| crystal | system | functional | remark | ΔE(upright or heaped − flat-lying) [eV] |
|---|---|---|---|---|
| a 5-atom In cluster on bare GaAs(110) | unreacted with the surface | GGA-PBEsol | the same calculation in r2SCAN+rVV10 missed its lab check; a larger cell may hold a lower, longer shape; the program warned about an electronic state; the flat form isn't level | -0.23 |
| cluster of 3 W atoms on the bare RuAl(110) surface | not reacted with the substrate | r2SCAN+rVV10 | this method missed its lab check; the slab's magnetism may be an artefact | 2.55 |
| a 6-atom Pd cluster on Pt(111) | unreacted with the surface | RPBE | the same calculation in r2SCAN+rVV10 missed its lab check | 0.69 |
| cluster of 5 Bi atoms on the bare MgO(100) surface | not reacted with the substrate | r2SCAN+rVV10 | this method missed its lab check; the flat form isn't level | -0.68 |
| Sb_4 on bare Ge(100)-p(2×2) featuring buckled surface dimers, no passivation | not reacted with the substrate | GGA-PBEsol | the same calculation in r2SCAN+rVV10 missed its lab check | 0.33 |
| Al_5 on hydroxylated m-HfO₂(1̄11) (2.3 terminal and 2.3 bridging OH groups per nm²) | not reacted with the substrate | r2SCAN+rVV10 | this method missed its lab check | -1.04 |
| Nb_2 cluster on α-cristobalite SiO₂(101) functionalized with F at 4.9 per nm² | not reacted with the substrate | HSE06+D3(BJ)//r2SCAN+rVV10 | the same calculation in r2SCAN+rVV10 missed its lab check; rests on an intact structure that is metastable against reacting with the surface; the flat form isn't level | 0.77 |
| Nb_4/ML-MoSe₂ (ML = monolayer) | not reacted with the substrate | r2SCAN+rVV10 | this method missed its lab check | -0.64 |
| 6-atom Al cluster on θ-TaN(0001) with a full layer of NH in the sites of the next N | not reacted with the substrate | GGA-PBEsol | the same calculation in r2SCAN+rVV10 missed its lab check; rests on an intact structure that is metastable against reacting with the surface; the flat form may be barely stable, or a saddle; an idealized termination | -2.88 |
| cluster of 4 Au atoms on W(110) precovered with 0.5 ML of O at threefold sites in a (2×1) pattern | not reacted with the substrate | GGA-PBEsol | the same calculation in r2SCAN+rVV10 missed its lab check; a larger cell may hold a lower, longer shape; the flat form isn't level | -1.48 |
| cluster of 4 Nb atoms on the bare ZrN(100) surface | not reacted with the substrate | RPBE | the same calculation in r2SCAN+rVV10 missed its lab check; the program warned about an electronic state | 2.49 |
| cluster of 4 Au atoms on the bare RuO₂(110) surface | not reacted with the substrate | GGA-PBEsol | the same calculation in r2SCAN+rVV10 missed its lab check; the slab's magnetism may be an artefact | 0.28 |